Computed values

With r2SCAN+rVV10, we obtain for BiS (bismuth monosulfide) (Pnma, #62) an elastic constant C44 of 34.5 GPa, an elastic constant C55 of 19.3 GPa and an elastic constant C66 of 18.2 GPa.